With DFT-PBEsol, we obtain for a (001) slab of monoclinic Sc2Te4Y in C2/m (thickness t = 6.4 Å) a density of states within about 0.2 eV of the Fermi level of 0.639 states/eV per atom.

With DFT (r2SCAN), we obtain for a (110) slab of tetragonal Al4Ni5Zr in P4/mmm (thickness t = 6.1 Å) a density of states within about 0.2 eV of the Fermi level of 0.536 states/eV per atom.

With r2SCAN+SOC, we obtain for cubic CuMgPdZr in F-43m a density of states within about 0.2 eV of the Fermi level of 0.747 states/eV per atom and a mean Fermi velocity of 4.181 10⁵ m/s.

Calculations on a thin film exposing the (010) face of In5P2Sb3 (about 9 Å thick, orientation given in the ordered crystal's axes, with aluminum in place of the outermost indium) with DFT (r2SCAN) yield a density of states within about 0.2 eV of the Fermi level of 0.411 states/eV per atom.